a mean-field microkinetic model on optB88-vdW//rev-vdW-DF2 (worse than guessing on published processes) gives AB-type thermal ALD of CoAl (A = CoCp(CO)2, B = AlH(CH₃)₂) on mixed Al/Co-terminated CoAl(110) (doses: 10 Pa for 2 s then 100 Pa for 10 s, with 5 s purges) (remark: this model missed its lab check; the model has no sink for the precursor's carbon, so any that stays limits growth; no growth of CoAl, with solid C favoured; that may be false, as this functional puts deposition too far uphill) a net Al GPC at 100 °C of 0.00 atoms/nm² and a net Co GPC at 100 °C of 0.00 atoms/nm².

a mean-field microkinetic model on rev-vdW-DF2 (worse than guessing on published processes) predicts that thermal ALD of RuAl on Al-terminated RuAl(100) using RuO₄, Al(CH₃)₃ and H₂ in sequence (doses: 10 Pa for 2 s then 100 Pa for 10 s then 100 Pa for 10 s, with 5 s purges) (remark: this model missed its lab check; saturation is unsure, as dense layers rebuild the surface; no growth of RuAl, with solid Al2O3 favoured; that may be false, as this functional puts deposition too far uphill; the co-reactant alone keeps depositing its own metal; not yet steady) has a net Al GPC at 400 °C of 0.00 atoms/nm² and a net Ru GPC at 400 °C of 0.0087 atoms/nm².

a mean-field microkinetic model on RPBE//rev-vdW-DF2 (worse than guessing on published processes) gives thermal atomic layer deposition of Al₃Sc from sequential pulses of Sc(acac)3 and Al(CH₃)₃ on the Al/Sc-terminated Al₃Sc(111) surface (doses: 10 Pa for 2 s then 100 Pa for 10 s, with 5 s purges, acac: acetylacetonate) (remark: this model missed its lab check; the model has no sink for the precursor's carbon, so any that stays limits growth; no growth of Al3Sc; that may be false, as this functional puts deposition too far uphill) a net Al GPC at 100 °C of 0.00 atoms/nm² and a net Sc GPC at 100 °C of 0.00 atoms/nm².

a mean-field microkinetic model on rev-vdW-DF2 (worse than guessing on published processes) predicts that thermal ALD of NiAl on Al/Ni-terminated NiAl(110) from Ni(CO)4, then AlCl3, then H2 (doses: 10 Pa for 2 s then 100 Pa for 10 s then 100 Pa for 10 s, with 5 s purges) (remark: this model missed its lab check; growth from the precursor alone may be false; the model has no sink for the precursor's carbon, so any that stays limits growth; unlimited, CVD-like growth from an endless supply of gas, off the film's composition, with solid C favoured) has a net Al GPC at 100 °C of 0.00 atoms/nm², a net Ni GPC at 100 °C of 4.4 atoms/nm², a net Al GPC at 200 °C of 0.14 atoms/nm² and a net Ni GPC at 200 °C of 580 atoms/nm².

a mean-field microkinetic model on optB88-vdW//rev-vdW-DF2 (worse than guessing on published processes) predicts that thermal ALD of RhAl on Al/Rh-terminated RhAl(110) from Rh(CH2CHCH2)3, then Al(N(CH3)2)3, then H2 (doses: 10 Pa for 2 s then 100 Pa for 10 s then 100 Pa for 10 s, with 5 s purges) (remark: this model missed its lab check; the model has no sink for the precursor's carbon, so any that stays limits growth; growth, off the film's composition; the co-reactant alone keeps depositing its own metal) has a net Al GPC at 400 °C of 1.6 atoms/nm² and a net Rh GPC at 400 °C of 1.0 atoms/nm².

a mean-field microkinetic model on optB88-vdW//rev-vdW-DF2 (worse than guessing on published processes) gives thermal ALD of IrAl on Al/Ir-terminated IrAl(110) from Ir(Me-amd)(CO)2, then Al(CH3)3, then H2 (doses: 10 Pa for 2 s then 100 Pa for 10 s then 100 Pa for 10 s, with 5 s purges, Me-amd: N,N'-dimethylacetamidinate) (remark: this model missed its lab check; growth from the precursor alone may be false; the precursor already loosens a ligand as it lands; the model has no sink for the precursor's carbon, so any that stays limits growth; unlimited, CVD-like growth from an endless supply of gas, off the film's composition, with solid C favoured) a net Al GPC at 200 °C of 0.035 atoms/nm², a net Ir GPC at 200 °C of 24 atoms/nm², a net Al GPC at 300 °C of 6.0 atoms/nm², a net Ir GPC at 300 °C of 390 atoms/nm², a net Al GPC at 400 °C of 80 atoms/nm² and a net Ir GPC at 400 °C of 540 atoms/nm².

a mean-field microkinetic model on RPBE//rev-vdW-DF2 (worse than guessing on published processes) predicts that thermal ALD of CuAl2 on Al-terminated θ-CuAl2(001) from [Cu(iPr-amd)]2, then Al(N(CH3)2)3, then H2 (doses: 10 Pa for 2 s then 100 Pa for 10 s then 100 Pa for 10 s, with 5 s purges, iPr-amd: N,N'-diisopropylacetamidinate) (remark: this model missed its lab check; the precursor already loosens a ligand as it lands; the model has no sink for the precursor's carbon, so any that stays limits growth; saturation is unsure, as dense layers rebuild the surface; no growth of CuAl2, with solid C favoured; that may be false, as this functional puts deposition too far uphill; not yet steady) has a net Al GPC at 100 °C of -0.0069 atoms/nm², a net Cu GPC at 100 °C of 0.00 atoms/nm², a net Al GPC at 200 °C of -0.013 atoms/nm² and a net Cu GPC at 200 °C of 0.019 atoms/nm².

a mean-field microkinetic model on r2SCAN+rVV10//rev-vdW-DF2 (worse than guessing on published processes) gives thermal ALD of Al3Ta on Al-terminated Al3Ta(110) from Ta(CH3O)5, then AlH3(N(CH3)3) (doses: 10 Pa for 2 s then 100 Pa for 10 s, with 5 s purges) (remark: this model missed its lab check; the model has no sink for the precursor's carbon, so any that stays limits growth; some by-products' volatility is assumed; saturation is unsure, as dense layers rebuild the surface; the cycles deposit an excess of the co-reactant's metal, with solid Al2O3 favoured; the co-reactant alone keeps depositing its own metal) a net Al GPC at 300 °C of 11000 atoms/nm², a net Ta GPC at 300 °C of 0.00 atoms/nm², a net Al GPC at 400 °C of 380000 atoms/nm² and a net Ta GPC at 400 °C of 0.022 atoms/nm².

a mean-field microkinetic model on r2SCAN+rVV10//rev-vdW-DF2 (worse than guessing on published processes) predicts that thermal ALD of Al3Ti on Al-terminated Al3Ti(110) from Ti(CH3)2Cp2, then AlH(CH3)2 (doses: 10 Pa for 2 s then 100 Pa for 10 s, with 5 s purges) (remark: this model missed its lab check; the model has no sink for the precursor's carbon, so any that stays limits growth; the cycles deposit an excess of the co-reactant's metal, with solid C favoured; the co-reactant alone keeps depositing its own metal) has a net Al GPC at 200 °C of 19 atoms/nm², a net Ti GPC at 200 °C of 0.00 atoms/nm², a net Al GPC at 300 °C of 10000 atoms/nm², a net Ti GPC at 300 °C of 0.00 atoms/nm², a net Al GPC at 400 °C of 47000 atoms/nm² and a net Ti GPC at 400 °C of 0.023 atoms/nm².

a mean-field microkinetic model on RPBE//rev-vdW-DF2 (worse than guessing on published processes) gives thermal ALD of TiAl on Al-terminated γ-TiAl(110) from Ti(N(CH3)2)3Cp, then Al(CH3CH(CH2)CH3)3 (doses: 10 Pa for 2 s then 100 Pa for 10 s, with 5 s purges) (remark: this model missed its lab check; the model has no sink for the precursor's carbon, so any that stays limits growth; saturation is unsure, as dense layers rebuild the surface; no growth of TiAl; that may be false, as this functional puts deposition too far uphill) a net Al GPC at 400 °C of 0.00 atoms/nm² and a net Ti GPC at 400 °C of 0.00 atoms/nm².